First-principles data

formula & system & method & remark & result \\
\hline
solid Cr(C6H6FN)(CO)3 (C6H6FN has SMILES Nc1ccc(F)cc1) & Pnma molecular crystal, 4 f.u. per primitive cell & r2SCAN-D4//rev-vdW-DF2 & the same calculation in rev-vdW-DF2 missed its lab check on differences between like compounds & static sublimation energy (no vibrations) 127.3 kJ/mol; sublimation enthalpy at 298 K 120.7 kJ/mol; D4 dispersion part of the static sublimation energy 53.6 kJ/mol \\
solid Sr(C2H12B2N)2(dme) (C2H12B2N has SMILES [BH3-][N+]([BH3-])(C)C) & hypothetical P1̄ molecular crystal with 4 formula units in the primitive cell, packing taken from the Ca analog & r2SCAN-D4//rev-vdW-DF2 & the same calculation in rev-vdW-DF2 missed its lab check on differences between like compounds & static sublimation energy (no vibrations) 109.9 kJ/mol; sublimation enthalpy at 298 K (estimated as the static energy minus 2RT) 105.0 kJ/mol; D4 dispersion part of the static sublimation energy 61.6 kJ/mol \\
solid Fe(C6H4N)(C5H5) (C6H4N has SMILES [N-]=C=C1C=CC=C1) & molecular solid, space group P212121, 4 formula units in the primitive cell & r2SCAN+rVV10//rev-vdW-DF2 & the same calculation in rev-vdW-DF2 missed its lab check on differences between like compounds & static sublimation energy (no vibrations) 106.4 kJ/mol; sublimation enthalpy at 298 K 100.8 kJ/mol \\
solid In(C8H13O3)3 (C8H13O3 has SMILES CC([O-])=CC(=O)OC(C)(C)C) & hypothetical P21/c molecular crystal with 4 formula units in the primitive cell, packing taken from the Fe analog & rev-vdW-DF2 & this method missed its lab check on differences between like compounds; this functional's sublimation energies depend on the pseudopotentials & static sublimation energy (no vibrations) 163.3 kJ/mol; sublimation enthalpy at 298 K (estimated as the static energy minus 2RT) 158.3 kJ/mol; energy to separate the crystal into unrelaxed molecules 172.3 kJ/mol; energy change of a free molecule on relaxing from its shape in the crystal -9.0 kJ/mol \\
sublimation 1/2 Ti2(thd)2(OiPr)6(s) → TiC20H40O5(g) & molecular crystal, sp. gr. P1̄, primitive cell with 1 formula unit, packing borrowed from the Hf analogue (hypothetical), fully ordered model of a disordered crystal & r2SCAN-D4//rev-vdW-DF2 & the same calculation in rev-vdW-DF2 missed its lab check on differences between like compounds & static sublimation energy (no vibrations) 151.9 kJ/mol; sublimation enthalpy at 298 K 148.0 kJ/mol \\
solid Gd(C2H12B2N)3(thf) (C2H12B2N has SMILES [BH3-][N+]([BH3-])(C)C) & molecular crystal, space group Pca21, 8 formula units per primitive cell, an ordered model of a disordered crystal & r2SCAN+rVV10//rev-vdW-DF2 & the same calculation in rev-vdW-DF2 missed its lab check on differences between like compounds & static sublimation energy (no vibrations) 134.4 kJ/mol; sublimation enthalpy at 298 K (estimated as the static energy minus 2RT) 129.4 kJ/mol \\
solid La(C17H29)2(BH4) (C17H29 has SMILES CC(C)(C)c1cc(C(C)(C)C)[c-](C(C)(C)C)c1) & hypothetical C2/c molecular crystal with 2 formula units in the primitive cell, packing taken from the Dy analog & rev-vdW-DF2 & this method missed its lab check on differences between like compounds; the molecule's bonding changes as it leaves the crystal; this functional's sublimation energies depend on the pseudopotentials & static sublimation energy (no vibrations) 154.2 kJ/mol; sublimation enthalpy at 298 K (estimated as the static energy minus 2RT) 149.2 kJ/mol; energy to separate the crystal into unrelaxed molecules 178.0 kJ/mol; energy change of a free molecule on relaxing from its shape in the crystal -23.8 kJ/mol \\
solid Cr(C9H10O)(CO)3 (C9H10O has SMILES CC1COc2ccccc21) & molecular crystal, space group C2/c, 8 formula units per primitive cell & r2SCAN-D4//rev-vdW-DF2 & the same calculation in rev-vdW-DF2 missed its lab check on differences between like compounds & static sublimation energy (no vibrations) 107.8 kJ/mol; sublimation enthalpy at 298 K (estimated as the static energy minus 2RT) 102.9 kJ/mol; D4 dispersion part of the static sublimation energy 57.5 kJ/mol \\
solid In(C4H10NO)(tBu)2 (C4H10NO has SMILES CNCCC[O-]) & molecular crystal, space group Pbcn, 8 formula units per primitive cell, hypothetical packing copied from the Ga analogue & rev-vdW-DF2 & this method missed its lab check on differences between like compounds; this functional's sublimation energies depend on the pseudopotentials & static sublimation energy (no vibrations) 126.3 kJ/mol; sublimation enthalpy at 298 K (estimated as the static energy minus 2RT) 121.3 kJ/mol; energy to separate the crystal into unrelaxed molecules 141.0 kJ/mol; energy change of a free molecule on relaxing from its shape in the crystal -14.7 kJ/mol \\
solid Y(C12H22NO2)3 (C12H22NO2 has SMILES CCC(C=C([O-])C(C)(C)C)=NCCOC) & hypothetical P21/c molecular crystal with 4 formula units in the primitive cell, packing taken from the Er analog & r2SCAN-D4//rev-vdW-DF2 & the same calculation in rev-vdW-DF2 missed its lab check on differences between like compounds & static sublimation energy (no vibrations) 167.3 kJ/mol; sublimation enthalpy at 298 K (estimated as the static energy minus 2RT) 162.4 kJ/mol; D4 dispersion part of the static sublimation energy 122.7 kJ/mol \\
solid Y(C5H4SiMe3)3 (C5H4SiMe3 has SMILES C[Si](C)(C)c1cc[cH-]c1) & molecular crystal, space group 61 (Pbca), unit cell of 8 formula units & r2SCAN+rVV10//rev-vdW-DF2 & the same calculation in rev-vdW-DF2 missed its lab check on differences between like compounds & static sublimation energy (no vibrations) 154.6 kJ/mol; sublimation enthalpy at 298 K (estimated as the static energy minus 2RT) 149.6 kJ/mol \\
solid Pb(C15H27Si)2 (C15H27Si has SMILES Cc1c(C)c([Si](C)(C)C(C)(C)C)[c-](C)c1C) & ordered model of a disordered molecular solid, P21/c symmetry, primitive-cell Z = 2 & r2SCAN-D4//rev-vdW-DF2 & the same calculation in rev-vdW-DF2 missed its lab check on differences between like compounds & static sublimation energy (no vibrations) 143.8 kJ/mol; sublimation enthalpy at 298 K (estimated as the static energy minus 2RT) 138.9 kJ/mol; D4 dispersion part of the static sublimation energy 105.6 kJ/mol \\